## SrCaOsH6 [F-43m, No. 216]
PBE results
energy of mixing from Sr2OsH6 and Ca2OsH6 in the Fm-3m structure: 11.16 meV/atom